{"compound": "interface between amorphous Al0.9Ta0.1O1.6 and ML MoS2", "method": "dielectric-dependent PBE0", "remark": "a learned potential made the glass; this method failed its lab check", "calculated insulator band gap [eV]": 7.155}
{"compound": "amorphous Hf0.8Si0.2O1.45N0.36 on monolayer MoTe2", "method": "dielectric-dependent PBE0", "remark": "a learned potential made the glass; this method failed its lab check", "calculated insulator band gap [eV]": 5.290}
{"compound": "interface between amorphous Hf0.7Sr0.3O1.7 and SiGe", "method": "dielectric-dependent PBE0", "remark": "a learned potential made the glass; this method failed its lab check", "calculated insulator band gap [eV]": 6.070}
{"compound": "interface between amorphous SixZr1−xO2 (x = 0.7) and ML WS2", "method": "dielectric-dependent PBE0", "remark": "a learned potential made the glass; this method failed its lab check", "calculated insulator band gap [eV]": 8.191}
{"compound": "interface between amorphous Hf0.9Ga0.1O1.42N0.35 and GaP", "method": "dielectric-dependent PBE0", "remark": "a learned potential made the glass; this method failed its lab check", "calculated insulator band gap [eV]": 4.746}
{"compound": "amorphous Si3N4 on 4H-SiC", "method": "dielectric-dependent PBE0", "remark": "a learned potential made the glass", "calculated insulator band gap [eV]": 4.655}
{"compound": "interface between amorphous Al2Si2O7 and Ge", "method": "dielectric-dependent PBE0", "remark": "a learned potential made the glass; this method failed its lab check", "calculated insulator band gap [eV]": 8.554}
{"compound": "interface between amorphous AlGaO3 and ML WS2", "method": "dielectric-dependent PBE0", "remark": "a learned potential made the glass; this method failed its lab check", "calculated insulator band gap [eV]": 5.827}
{"compound": "interface between amorphous Ta0.8La0.2O2.3 and Ge", "method": "dielectric-dependent PBE0", "remark": "a learned potential made the glass; this method failed its lab check", "calculated insulator band gap [eV]": 5.689}
{"compound": "interface between amorphous Ge0.6Al0.4O1.31N0.33 and Si", "method": "dielectric-dependent PBE0", "remark": "a learned potential made the glass; this method failed its lab check", "calculated insulator band gap [eV]": 5.515}
{"compound": "interface between amorphous Ga0.7Al0.3O1.5 and 4H-SiC", "method": "dielectric-dependent PBE0", "remark": "a learned potential made the glass", "calculated insulator band gap [eV]": 5.378}
{"compound": "amorphous Hf0.6La0.4O1.8 on Ge", "method": "dielectric-dependent PBE0", "remark": "a learned potential made the glass; this method failed its lab check", "calculated insulator band gap [eV]": 5.835}